When the reaction HfCp(NMe2)3 → C11H22HfN3* + H* (by C-H scission; HfCp(NMe2)3 = (cyclopentadienyl)tris(dimethylamido)hafnium) at a full inhibitor layer of acetic acid (bound by AcOH → C2H3O2* + ½ H2; 7.6 per nm²), less one molecule per cell, on bare Ru(0001) (1.57 nm² cell, gas at 10 Pa) is calculated with transition-state theory on r2SCAN+rVV10 (remark: not checked against measurements; a product has no bond to the surface, and might desorb; assumes that the H is carried off; with estimated vibrations), the base-10 logarithm of the per-site net rate in s⁻¹ at 150 °C, assuming no competing reactions is -14.0, the base-10 logarithm of the per-site net rate in s⁻¹ at 250 °C, assuming no competing reactions is -12.7 and the base-10 logarithm of the per-site net rate in s⁻¹ at 350 °C, assuming no competing reactions is -11.7.
We ran r2SCAN on an O atom (bonded to 1 In, 1 Ga and 1 Zn; 3.91 Å from the defect) at an O vacancy holding two H (charge +2; as one H on metal and a hydroxyl; the missing O was bonded to 1 In, 1 Ga and 1 Zn; nearest metals Ga at 2.1 Å, Zn at 2.5 Å, In at 2.7 Å, Zn at 3.3 Å and Ga at 3.5 Å) in In-Ga-Zn oxide (amorphous, 1:3:6 metal atomic ratio) (remark: such values missed their lab check; a learned potential made the glass) and found that its ¹⁷O NMR quadrupolar coupling parameter C_Q is 6.17 MHz and its asymmetry parameter of the nuclear quadrupole interaction is 0.36.
When gaseous PbCl3 (name: lead trichloride) is calculated with binary-encounter-Bethe (BEB) theory on Hartree-Fock orbitals with an ωB97M-V threshold (remark: not checked against measurements; too low, as an outer core shell is left out), the electron-impact ionisation rate coefficient for Maxwellian electrons at kT = 2 eV is 2.2e-16 m³/s, the electron-impact ionisation rate coefficient for Maxwellian electrons at kT = 3 eV is 2.2e-15 m³/s, the electron-impact ionisation rate coefficient for Maxwellian electrons at kT = 5 eV is 1.6e-14 m³/s and the electron-impact ionisation rate coefficient for Maxwellian electrons at kT = 10 eV is 9e-14 m³/s.
We ran scalar-relativistic r2SCAN on the Ag + Hg system (two neutral atoms in free space) (lowest electronic state found, spin-unrestricted) (remark: spin-contaminated, so the true ground state's may differ) and found that its difference between the numbers of majority- and minority-spin electrons at 0.5 Å is 1.
We ran r2SCAN + Landauer transport on S at the asymmetric 35.4° grain boundary (1 -4 1)/(-11 -4 5) (Σ27) in L12 Al3Sc (lowest arrangement found, 1.88 solute atoms per nm²) (remark: this method missed its lab check on pure metals' clean boundaries; the solute changed the boundary's structure; a lower structure may exist) and found that its solute-induced increase in specific grain boundary resistance is 0.25 fΩ m², its RA product is 2.01 fΩ m², its ⟨R⟩ for electrons impinging from the (1 -4 1) grain is 54.0 %, its ⟨R⟩ for electrons impinging from the (-11 -4 5) grain is 52.9 % and its Landauer G/A is 0.2656 ×10¹⁵ S/m².
When an O atom (bonded to 3 In and 1 Zn; 2.60 Å from the defect) at interstitial H (charge -1; as H on metal; nearest metals In at 1.8 Å, In at 2.1 Å, Zn at 2.2 Å, Zn at 2.8 Å and Ga at 3.0 Å) in In-Ga-Zn oxide (amorphous, 4:1:1 metal atomic ratio) is calculated with LAK on r2SCAN geometries (remark: such values missed their lab check; a learned potential made the glass; the structure isn't a minimum in HSE06; usually not the lowest form at this charge), the ¹⁷O NMR quadrupolar coupling parameter C_Q is -3.43 MHz.
When monomeric trimethylaluminum on bare Ni(111) (coverage 1.20 per nm², reacted: split into AlCH3 (on Ni) and 2 × CH3 (on Ni), 2 Al-C bonds opened) is calculated with r2SCAN+rVV10 (remark: this method missed its lab check; counts from the monomer, though the vapour can be largely dimers; other products may be lower), the E_ads for reactive adsorption from the gas phase (negative if exothermic) is -2.45 eV.
We ran PBEsol on HfO2 (polar orthorhombic, No. 29) doped with Ga and Nb on 12.5% and 12.5% of the cation sites respectively (stress-free, one quasi-random Hf24Ga4Nb4O64 cell, uniform polarization reversal with oxygen crossing the cation planes, through Pbcm) (remark: the same calculation in r2SCAN+rVV10 missed its lab check; real films switch at far lower fields) and found that its E_c,int from the path's maximum slope, forward direction is 14.2 MV/cm and its intrinsic E_c from the steepest slope of the path (backward) is 13.3 MV/cm.
We ran PBEsol on Y-substituted rutile TiO2 (24-f.u. supercell, 2 Y_Ti, 1 oxygen vacancy) (lowest arrangement found, stress-free, space group P1, the ideal rutile cell's axes a ≤ b, single domain at 0 K and fixed strain) (remark: the same calculation in r2SCAN+rVV10 missed its lab check; the rutile cell can't hold a distortion that may lower it; a very soft mode makes the permittivity uncertain along one axis; the cell is polar, so this may be a frozen ferroelectric's response; undoped rutile TiO2 comes out much too soft) and found that its directionally averaged static relative permittivity ε_r is 178, its static dielectric constant along a is 70.7, its static dielectric tensor component ε_bb is 75.2 and its static dielectric constant along c is 388.
We ran LAK on r2SCAN geometries on 3C-SiC:N (F-43m, 0.926% of C sites, [N] = 4.5×10²⁰ cm⁻³) (periodic array of neutral dopants, at the undoped r2SCAN lattice, no spin-orbit coupling) (remark: not checked against measurements) and found that its Ω_cell × rms electron–dopant matrix element M_kk′ for k and k′ 1.44 Å⁻¹ apart at 0.00 eV from the band edge is 48 eV Å³.
We ran optB86b-vdW on r2SCAN geometries on Pt replacing N in dititanium nitride (space group P4_2/mnm) (remark: not checked against measurements) and found that its solution energy of Pt relative to bulk Pt and N2 is 6.66 eV.
When C2/m β-Ga2O3 as a free-standing (100) film of 8 cation layers (indexed on a 12.2 × 3.0 × 5.8 Å cell, bare) is calculated with r2SCAN+rVV10 (remark: this method missed its lab check), the (d_1,2 − d_bulk)/d_bulk for cation planes numbered from the surface (mean over both sides of the slab) is -0.1 %, the (d_2,3 − d_bulk)/d_bulk for cation planes numbered from the surface (mean over both sides of the slab) is -1.1 %, the (d_3,4 − d_bulk)/d_bulk for cation planes numbered from the surface (mean over both sides of the slab) is -0.1 % and the (d_4,5 − d_bulk)/d_bulk for cation planes numbered from the surface (mean over both sides of the slab) is -0.5 %.